Computed values

| Crystal | Space group | Theory | Vibrational free energy (50 K) [meV/atom] | Vibrational free energy (100 K) [meV/atom] | Vibrational free energy (200 K) [meV/atom] | Vibrational free energy (298 K) [meV/atom] | Vibrational free energy (600 K) [meV/atom] | Vibrational free energy (1000 K) [meV/atom] |
|---|---|---|---|---|---|---|---|---|
| orthorhombic Cs₂SO₄ | - | DFT-r2SCAN | 70 | 64 | 45 | 17 | -101 | -312 |
| trigonal Rb₂NaRhH₆ | P3̄m1 | DFT-r2SCAN | 122 | 119 | 106 | 88 | 5 | -151 |
| B19 MoIr | Pmma | DFT-r2SCAN | 31 | 28 | 11 | -17 | -147 | -378 |
| Sr2Mn2O4Se | Pnma | DFT-r2SCAN | 54 | 52 | 38 | 17 | -88 | -284 |
| C14H14CoN2O8 | P-1 | r2SCAN+rVV10 | 197 | 196 | 191 | 182 | 136 | 36 |
| tetragonal YCu₂O₄ | I4₁/a | DFT-r2SCAN | 65 | 64 | 56 | 41 | -43 | -209 |
| monoclinic K₂Cu₂GeS₄ | P2/c | DFT-r2SCAN | 31 | 26 | 5 | -27 | -168 | -414 |
| orthorhombic MgZnS₂ | Pna2₁ | DFT-r2SCAN | 42 | 40 | 25 | 2 | -112 | -322 |
| tetragonal YCo₄B₄ | P4₂/nmc | DFT-r2SCAN | 66 | 65 | 57 | 41 | -43 | -209 |
| trigonal Na₂PtF₆ | P321 | DFT-r2SCAN | 51 | 48 | 33 | 10 | -100 | -303 |
| monoclinic RbC₄O₂N₂H₃S | C2/m | DFT-r2SCAN | 164 | 162 | 153 | 139 | 74 | -54 |
| Ca2CoTiO6 | P21/c | r2SCAN+U | 66 | 65 | 57 | 43 | -39 | -203 |
| rhombohedral Y₃BiS₆ | R3̄ | r2SCAN+rVV10 | 34 | 30 | 12 | -17 | -147 | -379 |
| monoclinic YCl₃ | C2/m | r2SCAN+rVV10 | 29 | 23 | 0.0 | -33 | -180 | -433 |
| cubic V₃Te | Pm3̄n | DFT-r2SCAN | 41 | 39 | 26 | 4 | -106 | -312 |
| La3AlS6 | Cmc21 | r2SCAN+rVV10 | 37 | 34 | 17 | -10 | -135 | -359 |
| hexagonal BaTiSi₃O₉ | P6̄c2 | DFT-r2SCAN | 89 | 88 | 80 | 66 | -8 | -159 |
| monoclinic KBiP₂S₆ | P2₁ | DFT-r2SCAN | 43 | 39 | 20 | -8 | -133 | -358 |
| orthorhombic Sr₄TiRuO₈ | Cmmm | DFT-r2SCAN | 54 | 52 | 41 | 21 | -80 | -269 |
| ZrSnO4 | Cmmm | DFT-r2SCAN | 68 | 67 | 59 | 44 | -38 | -202 |
| monoclinic MgTeO₄ | P2₁/c | DFT-r2SCAN | 77 | 76 | 70 | 58 | -15 | -166 |
| monoclinic Y₂Cu₂O₅ | C2/m | DFT-r2SCAN | 57 | 56 | 45 | 26 | -69 | -251 |
| orthorhombic AlWO₄ | Cmmm | r2SCAN+U | 80 | 79 | 73 | 60 | -11 | -160 |
| Mn(SeO3)2 | P21/c | r2SCAN+U | 74 | 73 | 64 | 49 | -32 | -194 |